Computed values

Formula & Theory & Remark & Dissociation energy at 0 K [eV] \\
\hline
gas-phase dissociation SiMeCl3⁺ → SiCl3⁺ + CH3 & ωB97M-V//ωB97X-D3(BJ) & not checked against measurements & 1.09 \\